* rutile TiO2 with 1 Be for Ti and 1 W for Ti in 16 formula units, lowest arrangement found, stress-free, space group P1: DFT-PBEsol (remark: not checked against measurements; the rutile cell is partly reconstructed; the rutile cell can't hold a distortion that may lower it) computed band gap Eg 1.99 eV
* single PtS2 sheet on a polar monolayer Ga2Te3 substrate of the α-In2Se3 structure type, 2×2 on √3×√3 cells, rotated by 30°, the polar layer strained to fit, the polar layer's dipole towards PtS2, which lies on its fourfold side: r2SCAN+rVV10 (remark: not checked against measurements; rough, as the gap is nearly or fully closed) computed band gap Eg 0.05 eV
* wurtzite ZnO with Ca on 25% of the cation sites, (0001) film at +3% biaxial strain, one quasi-random Zn36Ca12O48 cell: HSE06 on r2SCAN+rVV10 geometries (remark: this method missed its lab check) computed band gap Eg (counting any defect levels) 3.09 eV
* a 4-layer stack of WSi2N4 in AbBcBbA CaAbAaC AbBcBbA BcCaCcB stacking, sites lettered from the bottom, anions in capitals: HSE06 on r2SCAN+rVV10 geometries (remark: not checked against measurements) computed band gap Eg 2.45 eV
* polar orthorhombic (Pca21) Hf0.5Zr0.5O2 with Ga on 12.5% of the cation sites and compensating vacancies on 3.12% of the O sites, (111) film at +2% biaxial strain, one quasi-random Hf14Zr14Ga4O62 cell, lowest unconstrained path found for polarization reversal in 32 formula units: HSE06 on r2SCAN+rVV10 geometries (remark: the polar phase is strongly distorted) computed band gap Eg (at the transition state) 5.32 eV
* cation-codoped polar orthorhombic ZrO2 containing Ba (3.12% of cation sites) and Nb (6.25% of cation sites), stress-free, one quasi-random Zr29Nb2BaO64 cell, uniform polarization reversal with the polar and spacer layers swapping roles: HSE06 on r2SCAN+rVV10 geometries computed band gap Eg (at the transition state) 4.73 eV
* Al,F-codoped t-Hf0.5Zr0.5O2 (P42/nmc) with 6.25% Al on the cation sublattice and 3.12% F on the anion sublattice, stress-free, one quasi-random Hf15Zr15Al2O62F2 cell: hybrid DFT (HSE06) (remark: not checked against measurements; the tetragonal cell is distorted, and is tetragonal only on average) computed band gap Eg (counting any defect levels) 5.89 eV
* wurtzite Al0.75Sc0.25N with Ca on 4.17% of the cation sites and Hf on 4.17% of the cation sites, stress-free, one quasi-random Al32Sc12Hf2Ca2N48 cell, uniform polarization reversal through the layered hexagonal structure: HSE06 on r2SCAN+rVV10 geometries computed band gap Eg (at the transition state) 2.99 eV
* AlN:Sr,Zr (8.33 and 8.33 cat%, respectively), layered hexagonal structure with the layers fixed flat, stress-free, one quasi-random Al40Sr4Zr4N48 cell: r2SCAN+rVV10 (remark: the same calculation in HSE06 missed its lab check) computed band gap Eg (counting any defect levels) 2.25 eV
* t-phase ZrO2 (P42/nmc) with 6.25% Eu (cation-site basis) and 1.56% compensating O vacancies (O-site basis), stress-free, one quasi-random Zr30Eu2O63 cell: hybrid DFT (HSE06) (remark: not checked against measurements; 4f levels left out) computed band gap Eg (counting any defect levels) 5.68 eV
* HfO2 (polar orthorhombic Pca2₁) doped with Be on 3.12% of the cation sublattice and charge-balanced by vacancies on 1.56% of O sites, (111) film at 0% biaxial strain, one quasi-random Hf31BeO63 cell, uniform polarization reversal through the tetragonal structure: HSE06 on r2SCAN+rVV10 geometries (remark: the tetragonal structure is distorted) computed band gap Eg (at the transition state) 6.03 eV
* o-Hf0.5Zr0.5O2 (Pca2₁, polar), (101) film at -3% biaxial strain, one quasi-random Hf16Zr16O64 cell, lowest unconstrained path found for polarization reversal in 32 formula units: HSE06 on r2SCAN+rVV10 geometries computed band gap Eg (at the transition state) 5.78 eV
* a bilayer of α-In2Se3-type In2S3 (fourfold side up) on α-In2Se3-type In2S3 (fourfold side down) in AbBcA BaCcB stacking, under a vertical pressure of 1 GPa, sites lettered from the bottom, anions in capitals: DFT (LDA) (remark: not checked against measurements; a layer's own planes slip at some shifts, so it may keep its form only by symmetry) computed band gap Eg 0.76 eV
* wurtzite ZnO with Co on 33.3% of the cation sites, stress-free, one quasi-random Zn32Co16O48 cell: r2SCAN+rVV10 (remark: the same calculation in HSE06 missed its lab check; an electronic state is unsure) computed band gap Eg (counting any defect levels) 0.02 eV
* perovskite BaZrO3 with 2 N substituting for O and 1 O vacancy per 8 formula units, lowest arrangement found, stress-free, space group Pm: DD-PBE0 on r2SCAN+rVV10 geometries (remark: not checked against measurements) computed band gap Eg 3.49 eV
* t-phase (P42/nmc) Hf0.5Zr0.5O2 with an uncompensated O-vacancy concentration of 3.12% of O sites, clamped to the polar phase's (111) plane at 0% biaxial strain, in its own lowest orientation, one quasi-random Hf16Zr16O62 cell: HSE06 on r2SCAN+rVV10 geometries (remark: not checked against measurements) computed band gap Eg (counting any defect levels) 1.93 eV